Simulation summary

According to SCAN, Hf$_{6}$ZnBi$_{2}$ [P-62m] has a mean density of states in a window of roughly ±0.2 eV centred on E$_{F}$ of 0.428 states/eV per atom.

According to WC, CdIr$_{2}$Ga$_{2}$ [P4/mbm] (cell parameters taken from MgIr$_{2}$Ga$_{2}$) has a mean density of states in a window of roughly ±0.2 eV centred on E$_{F}$ of 0.256 states/eV per atom.

At the DFT (PBEsol) level, Rh2CoPb [I4/mmm] shows a mean density of states in a window of roughly ±0.2 eV centred on E$_{F}$ of 1.104 states/eV per atom, a mean Fermi velocity ⟨v$_{F}$⟩ of 2.525 10⁵ m/s, a spin polarisation of the electronic states near the Fermi level of -54.75 % and a maximum spin magnetic moment on a single atom of 1.756 μB.

At the DFT-LDA level, Mo$_{2}$GaC MAX phase [P6$_{3}$/mmc] (sheared by +6.75% between the [1-100] and [11-20] axes) shows a mean density of states in a window of roughly ±0.2 eV centred on E$_{F}$ of 0.600 states/eV per atom.

According to r2SCAN meta-GGA, TaRu$_{2}$In [Fm-3m] (remark: doubtful: the average over energy may be far from the value at the Fermi level itself, and can even change the other way) has a mean density of states in a window of roughly ±0.2 eV centred on E$_{F}$ of 0.128 states/eV per atom.

At the r2SCAN+SOC level, Ta$_{4}$Pt$_{5}$Pd [P4/mmm] (cell parameters taken from V$_{4}$Pt$_{5}$Pd) shows a mean density of states in a window of roughly ±0.2 eV centred on E$_{F}$ of 0.501 states/eV per atom.

At the rev-vdW-DF2 level, NbS$_{2}$ [P6$_{3}$mc] shows a mean density of states in a window of roughly ±0.2 eV centred on E$_{F}$ of 0.590 states/eV per atom.

According to PBEsol+SOC, GdIn$_{4}$ [P2$_{1}$/m] has a mean density of states in a window of roughly ±0.2 eV centred on E$_{F}$ of 0.599 states/eV per atom, a maximum spin magnetic moment on a single atom of 6.766 μB and a maximum absolute site-resolved orbital moment m$_{orb}$ of 0.089 μB.

According to DFT (PBEsol), YRuPd [Imma] has a mean density of states in a window of roughly ±0.2 eV centred on E$_{F}$ of 0.718 states/eV per atom.

According to MS-PBEl, hexagonal Ce$_{2}$O$_{3}$ ((11-20) plane strained biaxially by -4.5%) has a mean density of states in a window of roughly ±0.2 eV centred on E$_{F}$ of 1.278 states/eV per atom, a spin polarisation of the electronic states near the Fermi level of 99.97 % and a maximum spin magnetic moment on a single atom of 0.872 μB.

At the r2SCAN+SOC level, ordered Pd$_{2}$AgZn$_{0.5}$Hg$_{0.5}$ [P4/mmm] shows a mean density of states in a window of roughly ±0.2 eV centred on E$_{F}$ of 0.239 states/eV per atom.

According to HSE06 hybrid DFT, ZrAu$_{2}$Al [Fm-3m] has a mean density of states in a window of roughly ±0.2 eV centred on E$_{F}$ of 0.258 states/eV per atom.

According to DFT (PBEsol), Sr$_{2}$CuPd$_{3}$P$_{4}$ [P-4m2] has a mean density of states in a window of roughly ±0.2 eV centred on E$_{F}$ of 0.351 states/eV per atom.

At the rev-vdW-DF2 level, MoOBr2 [C2/m] (+2.4% biaxial strain in the (100) plane) shows a mean density of states in a window of roughly ±0.2 eV centred on E$_{F}$ of 0.429 states/eV per atom, an E(ε) − E(0) of 18.86 meV/atom and a half-trace of the in-plane stress tensor (compression negative) of 5.620 GPa.

At the LAK level, Ti2RuPt3Si4 [P-4m2] (at 15 GPa) shows a mean density of states in a window of roughly ±0.2 eV centred on E$_{F}$ of 0.368 states/eV per atom.

At the SCAN level, Hf$_{2}$TaB$_{6}$ [P6/mmm] shows a mean density of states in a window of roughly ±0.2 eV centred on E$_{F}$ of 0.182 states/eV per atom.

According to DFT (PBEsol), AgAu$_{2}$Pb [Cmc2$_{1}$] ((100) in-plane biaxial strain of -2.25%, no out-of-plane cell relaxation) (remark: doubtful) has a mean density of states in a window of roughly ±0.2 eV centred on E$_{F}$ of 0.355 states/eV per atom.

According to SCAN, Ti4SnC2Se [P-6m2] (at 20 GPa) has a mean density of states in a window of roughly ±0.2 eV centred on E$_{F}$ of 0.371 states/eV per atom.

According to DFT (PBEsol), VFeCoNi [Pmmm] (remark: doubtful) has a mean density of states in a window of roughly ±0.2 eV centred on E$_{F}$ of 0.569 states/eV per atom, a mean Fermi velocity ⟨v$_{F}$⟩ of 3.020 10⁵ m/s, a spin polarisation of the electronic states near the Fermi level of -52.43 %, a maximum spin magnetic moment on a single atom of 1.729 μB, a magneto-crystalline anisotropy energy per atom (positive values indicate an easy axis) of -0.011 meV/atom and a MAE per unit volume (positive for easy-axis anisotropy) of -0.159 MJ/m³.

According to WC, TiAu4 [I4/m] has a mean density of states in a window of roughly ±0.2 eV centred on E$_{F}$ of 0.704 states/eV per atom.

According to DFT (PBEsol), Ni$_{3}$P$_{2}$ [P4/mbm] (at 6 GPa) has a mean density of states in a window of roughly ±0.2 eV centred on E$_{F}$ of 0.251 states/eV per atom.

At the r2SCAN-L level, AgSnBi$_{2}$Te$_{4}$ [P2/m] (at 4 GPa) shows a mean density of states in a window of roughly ±0.2 eV centred on E$_{F}$ of 0.601 states/eV per atom.

According to HSE06 hybrid DFT, AlB$_{4}$NP$_{4}$ [R3m] (at 10 GPa) has a mean density of states in a window of roughly ±0.2 eV centred on E$_{F}$ of 0.141 states/eV per atom.

At the DFT (PBEsol) level, Ta$_{3}$Ti$_{2}$W$_{3}$ [Immm] ([001] axis strained uniaxially by -1.6%) shows a mean density of states in a window of roughly ±0.2 eV centred on E$_{F}$ of 1.100 states/eV per atom, an E(ε) − E(0) of 2.630 meV/atom and a uniaxial stress (tension positive) of -2.924 GPa.